Compound	Symmetry	Functional	Result
Zr2NiSb2	P6_3/mmc	DFT (r2SCAN)	nearest-neighbour bond length d(Ni–Sb) 2.44 angstrom; nearest-neighbour bond length d(Zr–Sb) 2.90 angstrom
Sc2Ru2Al	Immm	DFT (r2SCAN)	elastic constant C44 21.0 GPa; elastic constant C55 60.0 GPa; elastic constant C66 21.2 GPa
RbPbPaS4	Imma	r2SCAN+rVV10	5f orbital population per Pa atom (occupied states) 1.7; DOS-weighted average of E − E_VBM over occupied Pa 5f states -1.47 eV; 3p orbital population per S atom (occupied states) 4.5; DOS-weighted average of E − E_VBM over occupied S 3p states -2.02 eV
Ni6Al3Si	P2_1/m	DFT (r2SCAN)	avg. Bader vol. (Ni) 14.1 Å^3; avg. Bader vol. (Al) 5.5 Å^3; avg. Bader vol. (Si) 11.0 Å^3
C14H9Cl3N2OS	P-1	r2SCAN+rVV10 shifted to the HSE06 gap	RI (long-wavelength limit) 1.82; ion-clamped dielectric constant 3.30; optical constant n at 589 nm 1.87; long-wavelength Δn 0.234; birefringence at 589 nm 0.251; Abbe no. 21
BaSr2CrO5	I4/mcm	r2SCAN+U	magnetic moment per atom 0.00 μB/atom
LiTmSiO4	Pnma	DFT (r2SCAN)	EFG Vzz (Li) -0.062 ×10²¹ V/m²; (Vxx − Vyy)/Vzz at the Li site 0.99; absolute value of the nuclear quadrupole coupling constant of lithium 0.060 MHz; highest ν_NQR(Li) 0.035 MHz; EFG Vzz (Si) -2.70 ×10²¹ V/m²; (Vxx − Vyy)/Vzz at the Si site 0.80
V2Se3	P1	r2SCAN shifted to the HSE06 gap	n (λ = 589 nm, E at 13° to b) 2.81; principal index of refraction at λ = 589 nm with vibration direction 10° from c 2.90; RI at 589 nm (vibration direction 41° from a) 3.37
Rb2Li3Cl5	Immm	DFT (r2SCAN)	hole effective mass along b 2.4 m₀
K2U3O8(TeO3)2	P-1	hybrid DFT (HSE06)	calculated minimum vertical gap between the valence and conduction bands 3.96 eV; calculated band-gap energy (incl. SOC) 3.53 eV; calculated minimum direct band gap with spin-orbit coupling 3.63 eV
Pt2RhAl	Cmmm	DFT (r2SCAN)	ε′(633 nm) -5.9; imaginary permittivity ε″ at 633 nm 22
CsNiScBr6	P312	r2SCAN+U+rVV10	electron effective mass for density of states calculations 12 m₀; NC (300 K) 1.1e+21 per cm³; energy distance to the next-lowest conduction band with the same spin orientation 0.00 eV; energy of the opposite-spin conduction band minimum above the CBM 0.58 eV; mh* 3.4 m₀; m*_DOS,h 5.0 m₀